Simulation summary

| crystal | space group | functional | bandgap calculated with spin–orbit coupling (SOC) [eV] |
|---|---|---|---|
| tetragonal FeCoPt | I4mm | r2SCAN meta-GGA | 0.00 |